DFT results

Ga$_{6}$P$_{2}$AsSb$_{3}$ [Pm] by DFT-PBEsol → shortest P–neighbor distance in the first coordination shell 2.375 angstrom, longest center-to-vertex distance in the P coordination polyhedron 2.455 angstrom
Ga$_{2}$NP [Cm] by DFT-PBEsol → shortest P–neighbor distance in the first coordination shell 2.273 angstrom, longest center-to-vertex distance in the P coordination polyhedron 2.407 angstrom
ordered Ga$_{0.5}$Al$_{0.5}$P$_{0.375}$As$_{0.625}$ [Pm] by DFT-PBEsol → shortest P–neighbor distance in the first coordination shell 2.364 angstrom, longest center-to-vertex distance in the P coordination polyhedron 2.389 angstrom
WP2 [C2/m] by DFT-r2SCAN → shortest P–neighbor distance in the first coordination shell 2.190 angstrom, longest center-to-vertex distance in the P coordination polyhedron 2.745 angstrom